Computed values

compound; system; theory; remark; result
bare Cu(111) surface; "reaction C2H5* + H2 → C2H6 + H* at a full inhibitor layer of iodoethane (bound by EtI → C2H5* + I*; 2.7 per nm²), A = 1.48 nm², P = 10 Pa"; transition-state theory on optB88-vdW//r2SCAN+rVV10; r2SCAN+rVV10 missed its lab check on layers' densities and losses; "Arrhenius activation energy referenced to the adsorbed state at 250 °C 0.75 eV; log10(k/s⁻¹) from the adsorbed state at 250 °C 2.7; log10(k_−1/s⁻¹) for the reverse step at 250 °C -6.8; −k_B d ln k_des/d(1/T) of the gaseous product at 250 °C 0.31 eV; 250 °C desorption rate constant of the gaseous product, as log10(k/s⁻¹) 10.7; log10 of the reaction probability per impingement at T = 250 °C -9.3"
methylated a-SiO2 (SiOCH model) with 2.8 Si-CH3 and 1.4 OH per nm²; "reaction O-H* + SiH2(NEt2)2 → O-SiH2(NEt2)* + HNEt2 (SiH2(NEt2)2 = bis(diethylamino)silane) at a full inhibitor layer of (dimethylamino)trimethylsilane (bound by SiMe3(NMe2) + H* → SiC3H9* + C2H7N; 0.7 per nm²), A = 1.45 nm², P = 10 Pa"; transition-state theory on HSE06-D3(BJ)//r2SCAN+rVV10; "not checked against measurements; a higher saddle may lie on the way; an unconfirmed saddle; one patch of a glass that a learned potential made; the slab may have a lower form; with estimated vibrations"; "Arrhenius activation energy referenced to the adsorbed state at 250 °C 1.14 eV; log10(k/s⁻¹) from the adsorbed state at 250 °C 0.5; log10 of the reaction probability per impingement at T = 250 °C -11.1"
β-Si3N4(0001) with 6.0 OH and 6.0 NH per nm²; "reaction O-H* + Ru(EtCp)2 → O-Ru(EtCp)* + EtCpH (Ru(EtCp)2 = bis(ethylcyclopentadienyl)ruthenium) at a full inhibitor layer of bis(dimethylamino)dimethylsilane (bound by SiMe2(NMe2)2 + H* → SiC4H12N* + C2H7N; 2.0 per nm²), less one molecule per cell,, 1.50 nm² cell, gas at 10 Pa"; transition-state theory on HSE06-D3(BJ)//r2SCAN+rVV10; "not checked against measurements; from a constrained structure, not a true saddle; the slab has a lower form; with estimated vibrations"; "Arrhenius activation energy referenced to the adsorbed state at 250 °C 1.48 eV; log10(k/s⁻¹) from the adsorbed state at 250 °C -1.1; log10 of the reaction probability per impingement at T = 250 °C -16.2"
bare W(110); "reaction Hf(NMe2)4 → C8H23HfN4* + H* (by C-H scission; Hf(NMe2)4 = tetrakis(dimethylamido)hafnium) at a full inhibitor layer of butanoic acid (bound by nPrCOOH → C4H7O* + O* + ½ H2; 4.0 per nm²), less one molecule per cell,, 1.48 nm² cell, gas at 10 Pa"; transition-state theory on r2SCAN+rVV10; "not checked against measurements; with estimated vibrations"; "Arrhenius activation energy referenced to the adsorbed state at 250 °C 0.23 eV; log10 of the prefactor of the reaction from the adsorbed state in s⁻¹ at 250 °C 8.5; log10(k/s⁻¹) from the adsorbed state at 250 °C 6.3; log10(k_−1/s⁻¹) for the reverse step at 250 °C 3.9; log10 of the reaction probability per impingement at T = 250 °C -2.0"